Computed values

FeRh3Al2 (P4/mmm), Mn substituting for Fe, 1 in 4 | PBEsol | substitution energy -0.23 eV
monoclinic Cd3Hg2S3Se2 (C2), (100) facet, 4.7 Å slab | HSE06 | electron affinity 3.51 eV
monoclinic MgGaVS3Se (Cm) | r²SCAN | largest spin moment on one atom 1.859 μB | median energy of the optical transitions 5.094 eV
monoclinic In2Te3 (C2/m), freestanding sheet, thickness of 2 layers | HISS | calculated band gap 1.57 eV; vs experiment: bulk In2Te3 (F-43m): band gap = 1.2 eV
monoclinic La2ScTiO6 (P21/c) | HSE06 | shortest distance between two atoms 2.039 Å
rhombohedral Ru2Te3 (R-3) | HSE06 | density of states within about 0.4 eV of the Fermi level 0.429 states/eV per atom
monoclinic HfTiS2Se2 (P2/m), neutral Se vacancy, 24-atom cell, μi = μi(pure element) | rev-vdW-DF2 | defect formation energy 2.46 eV
tetragonal Zr3Mn2Zn (P4/mmm), (110) facet, 6.8 Å slab | PBEsol | net moment 0.47 μB/atom
CoAg2Al2 (I4mm), (100) surface, 11.8 Å film | vdW-DF2 | net moment 0.08 μB/atom
tetragonal SrLa3Au4 (P4/mmm) | HSE06 | density of states within about 0.4 eV of the Fermi level 0.622 states/eV per atom
UReB4 (Cmmm) | MS1 (remark: doubtful: it includes the strain energy of another functional's geometry) | energy of formation -0.42 eV/atom
UPd2Ge2 (I4/mmm) | HSEsol (remark: not the ground state) | net moment 0.57 μB/atom
trigonal Hf2Zr3N4 (P-3m1), (10-11) facet, 5.4 Å slab | r²SCAN | mean distance to the nearest neighbour 2.142 Å | distance between the film's outermost nuclei 4.619 Å | shortest distance between two atoms 2.030 Å
tetragonal MgTaRh2 (I4/mmm), (100) facet, 6.3 Å slab | HISS (remark: doubtful: it includes the strain energy of another functional's geometry) | surface energy 2.28 J/m2
hexagonal La5Sb3Br (P63/mcm), neutral interstitial H, calculated in a cell of 36 atoms | BEEF-vdW | density of states within about 0.4 eV of the Fermi level 0.827 states/eV per atom
cubic ScAgZn2 (Fm-3m), (110) facet, 18.0 Å slab | PBEsol | surface energy 1.36 J/m2
orthorhombic PtPdAl (Pnma), Hg incorporated on the Al sublattice, on 1 of 8 sublattice sites | HSE06 | density of states within about 0.4 eV of the Fermi level 0.269 states/eV per atom
TiNi5, (010)-oriented slab, approximately 10 Å thick, with Au on the outermost Ni sites | BEEF-vdW | density of states within about 0.2 eV of the Fermi level 0.608 states/eV per atom
tetragonal Ti2FeIr2PdAl2 (P-4m2), neutral Fe-on-Al antisite defect, 32-atom cell, μi = μi(pure element) | r²SCAN | defect formation energy 1.73 eV
Hf4Pd (I4/mmm), (110) surface, 9.0 Å film | r²SCAN | work function 3.87 eV
tetragonal LiAgMoO4 (I-4), (100) facet, 7.6 Å slab | r²SCAN+rVV10 | surface energy 0.44 J/m2
trigonal RbMgCrBr6 (P312) | HISS | largest spin moment on one atom 3.057 μB
Pt2SSe3, neutral Se vacancy (site 6 of 6) in a sheet, calculated in a cell of 36 atoms | r²SCAN+SOC | calculated widest gap near the Fermi level 0.691 eV | calculated gap between filled and empty levels 0.691 eV
tetragonal CaY4Rh5 (P4/mmm), (110) facet, 7.2 Å slab | HSE06 | work function 3.67 eV